First-principles data

Co/Si-terminated CoSi(100) with one Si atom 0.6 Å below the surface replaced by Nb by rev-vdW-DF2 => height h of Nb above the top atoms of the bare surface -0.55 Å, shift of Nb from its lattice site 0.09 Å, distance between Nb and the closest Co atom 2.35 Å, distance between Nb and the closest Si atom 2.73 Å, Nb Bader charge 1.06 e, largest atomic displacement in the host lattice 0.14 Å
gaseous NHCl2, name: dichloroamine by PBE0-D3(BJ)//ωB97X-D3(BJ) (remark: not checked against measurements) => adiabatic ionization potential 9.34 eV, AEA (anion consists of loosely bound fragments) 2.32 eV, vertical detachment energy of the anion (weakly bound fragments) 4.14 eV
an O vacancy in amorphous InGaZnO4 of low density (5.24 g/cm³), 168-atom sample no. 3 by DD-PBE0 + transition-state theory with r²SCAN prefactors (remark: a learned potential made the glass; not checked against measurements; corrected for the glass's own relaxation) => diffusion activation energy of the defect (charge state +2, 100–400 °C) 1.87 eV, log10 of the diffusion prefactor in cm²/s (charge +2, 100 to 400 °C) 0.9
monoclinic HfO2 [P21/c], tungsten replacing hafnium, charge -2, spin 1, about C1 symmetry, nucleus: O with 3 Hf at 2.14 to 2.20 Å and 1 W at 2.36 Å, 2.36 Å from the atom with the most spin by r²SCAN on HSE06 geometries (remark: this charge is never the stable one; in a test radical the isotropic part was over 25% off the all-electron value) => ¹⁷O hyperfine coupling (Axx + Ayy + Azz)/3 -10.5 MHz, b(¹⁷O) in A∥ = a + 2b -1.54 MHz
clean (0001) facet of Ru, reaction Hf(NMe2)4 → Hf(NMe2)3* + NMe2* (Hf(NMe2)4 = tetrakis(dimethylamido)hafnium) at a full inhibitor layer of hexafluoroacetylacetone (enol) (bound by Hhfac → C5HO2F6* + ½ H2; 2.5 per nm²), 1.57 nm² cell by rev-vdW-DF2//r²SCAN+rVV10 (remark: not checked against measurements; the inhibitors move aside, over an unknown barrier) => reaction energy to the adsorbed products, relative to the separated reactants 0.31 eV
[Fe(NH2OH)2(H2O)4]³⁺(aq) + NH2OH(aq) ⇌ [Fe(NH2OH)3(H2O)3]³⁺(aq) + H2O, ligand, in any protonation state: hydroxylamine by LC-ωPBE-D3(BJ)/SMD//B3LYP-D4 with no outer waters (remark: the same calculation in ωB97M-V/SMD missed its lab check; the method's mean absolute error on like measurements is 8.8 log units) => decadic logarithm of the complexation constant at 25 °C 6.6
aqueous [Cu(C4H4O5)(H2O)5], octahedral, doublet, ligand bound by 1 carboxyl O, protonated at alcohol O; ligand, in any protonation state: L-malate by ωB97M-V/SMD//B3LYP-D4 with no outer waters => E_HOMO -9.866 eV, energy of the lowest unoccupied molecular orbital (which may be diffuse) -0.633 eV, implicit-solvent free energy of solvation -232.3 kJ/mol, magnitude of the dipole moment 19.57 D
clean (110) facet of Mo, reaction MoO2Cl2 → MoO2Cl* + Cl* at a full inhibitor layer of C6H6 (bound by C6H6 → C6H5* + ½ H2; 2.6 per nm²), less one molecule per cell,, 1.54 nm² cell by optB88-vdW//r²SCAN+rVV10 (remark: not checked against measurements) => reaction energy to the adsorbed products, relative to the separated reactants -4.96 eV
gas-phase reaction SiCl(CH3)3 + Si(NH2)(OSiH3)3 → Si(CH3)3(NH2) + SiCl(OSiH3)3, second reactant: a molecular model of an amino group on oxide; surface modeled: silicon oxynitride by transition-state theory with Eckart tunneling on PW6B95-D3(BJ)//ωB97X-D3(BJ) (remark: not checked against measurements) => log10 of the bimolecular rate constant in cm³/(molecule·s) at 100 °C (high-pressure limit) -27.9, log10 of the bimolecular rate constant in cm³/(molecule·s) at 200 °C (high-pressure limit) -25.8, log10 of the bimolecular rate constant in cm³/(molecule·s) at 300 °C (high-pressure limit) -24.3, log10 of the bimolecular rate constant in cm³/(molecule·s) at 400 °C (high-pressure limit) -23.3
non-crystalline SiO2 carrying 4.1 OH per nm² of surface, surface O atom (bonded to H and Si, and to B of the adsorbate; donating an H bond to O; 0.2 Å below the adsorbate-free surface's top heavy atom) beside intact adsorbed BF3, coverage 0.69 per nm² by PBEsol ΔSCF on r²SCAN+rVV10 geometries (remark: its lab check passed, but had no case like this; one small patch, and a learned potential made the glass; the surface is metastable, as it has a lower form; at best metastable, as a reacted form is lower) => O 1s core-level binding energy (CLBE, from the surface's pre-adsorption vacuum level, aligned to one measured peak) 539.76 eV, O 1s chemical shift referenced to the substrate's own O 1s line 1.60 eV
β-Si3N4 (0001) with surface densities of 6.0 nm⁻² for NH2 and 6.0 nm⁻² for NH, Cl atom (in AlClH2N; bonded to Al; accepting an H bond from N) of the adsorbed product of the step N-AlMeCl* + NH3 → N-AlCl(NH2)* + CH4 (earlier: AlMe2Cl monomer binds at N-H and loses Me as CH4), coverage 0.67 per nm² by r²SCAN+rVV10 (remark: the product may have lower forms) => bond distance R(Cl–Al) 2.23 Å, H···acceptor distance of the hydrogen bond accepted from N 2.40 Å, height h above the top non-H atom of the adsorbate-free slab 2.0 Å
CH3CHC_ads → CH2CHC_ads + H_ads on silicon-terminated tetragonal MoSi2(112) by rev-vdW-DF2 (remark: not checked against measurements; the surface itself rearranges) => surface reaction energy ΔE, each adsorbate in its own cell -0.50 eV
neutral Sc atom interacting with a neutral Y atom in vacuum, lowest electronic state found, spin-unrestricted by scalar-relativistic r²SCAN => number of spin-up minus spin-down electrons with the atoms 0.25 Å apart 2, number of spin-up minus spin-down electrons with the atoms 0.3 Å apart 4, number of spin-up minus spin-down electrons with the atoms 0.35 Å apart 2, number of spin-up minus spin-down electrons with the atoms 0.4 Å apart 2, number of spin-up minus spin-down electrons with the atoms 0.45 Å apart 2, number of spin-up minus spin-down electrons with the atoms 0.5 Å apart 2
an adlayer of CHC on Ni/Si-terminated NiSi(111), 1.16 nm² cell by optB88-vdW//rev-vdW-DF2 (remark: not checked against measurements; the surface itself rearranges; at best metastable in rev-vdW-DF2) => integral formation energy per adsorbate at 8.6 nm⁻², CH4(g)/H2(g) references 3.45 eV
reaction C6H6* → CHCHCHCHCHCH* on Rh(111) by rev-vdW-DF2 (remark: not checked against measurements) => surface reaction energy ΔE, each adsorbate in its own cell 0.84 eV
3-hexyne adsorbed on Si(100)-(2×1), with one Cl on each dimer atom, coverage 0.85 per nm², intact by HSE06-D3//r²SCAN+rVV10 (remark: not checked against measurements; at best metastable, as a reacted form is lower in r2SCAN+rVV10) => binding energy to the surface (negative if bound) -0.43 eV